compound & space group & system & experiment & functional & result \\
\hline
Li$_6$Nb$_2$O$_7$ (lithium niobium oxide) & P$\bar{1}$ & - & - & r2SCAN & density 3.82 g/cm3; formation energy with respect to competing phases 67 meV per atom; crystal binding energy relative to isolated atoms 5.24 eV per atom \\
In$_2$CrTe$_4$ (indium chromium telluride) & C2/m & - & - & HSE06+D3 & density 6.02 g/cm3; formation energy with respect to competing phases 46 meV per atom \\
TaTe$_4$ (tantalum telluride) & P4/mcc & - & - & PBEsol & density 8.02 g/cm3; formation energy with respect to competing phases 12 meV per atom; D(E$_F$) 0.32 per eV per atom \\
MnCoGa & I4mm & no spin & - & r2SCAN & density 8.99 g/cm3; crystal binding energy relative to isolated atoms 3.39 eV per atom; D(E$_F$) 1.29 per eV per atom \\
Zr$_2$Ni$_3$Al$_5$ intermetallic & R3m & - & - & r2SCAN & density 5.58 g/cm3; formation energy with respect to competing phases 44 meV per atom; crystal binding energy relative to isolated atoms 4.97 eV per atom; D(E$_F$) 0.44 per eV per atom \\
FeNi intermetallic & I4$_1$/amd & - & FeNi (tetrataenite, P4/mmm): density 8.28 g/cm³ & r2SCAN & density 8.44 g/cm3; formation energy with respect to competing phases 47 meV per atom; crystal binding energy relative to isolated atoms 4.72 eV per atom; D(E$_F$) 0.83 per eV per atom \\
Mg$_7$PdSc$_{16}$O$_{32}$ (magnesium palladium scandium oxide) & P$\bar{4}$3m & - & - & r²SCAN0 & density 3.75 g/cm3; formation energy with respect to competing phases 80 meV per atom \\
CaWN3 & C2/m & - & - & r2SCAN & density 6.10 g/cm3; formation energy with respect to competing phases 105 meV per atom; crystal binding energy relative to isolated atoms 5.68 eV per atom \\
Y$_2$Ta$_3$Si$_4$ (yttrium tantalum silicide) & Pnma & - & - & r2SCAN & density 8.62 g/cm3; formation energy with respect to competing phases -39 meV per atom; crystal binding energy relative to isolated atoms 6.44 eV per atom; D(E$_F$) 0.31 per eV per atom \\
CuFe$_2$V$_3$O$_{12}$ (copper iron vanadium oxide) & P$\bar{1}$ & - & - & r²SCAN+U & density 3.71 g/cm3; formation energy with respect to competing phases 48 meV per atom \\
anti-ThCr2Si2-type BiCe2O2 & - & - & - & r²SCAN+rVV10 & density 8.06 g/cm3; formation energy with respect to competing phases -55 meV per atom; crystal binding energy relative to isolated atoms 6.28 eV per atom; D(E$_F$) 0.47 per eV per atom \\
CoTi$_4$S$_8$ (cobalt titanium sulfide) & C2/m & - & - & r2SCAN & density 3.66 g/cm3; formation energy with respect to competing phases -5 meV per atom; crystal binding energy relative to isolated atoms 5.04 eV per atom; D(E$_F$) 0.30 per eV per atom \\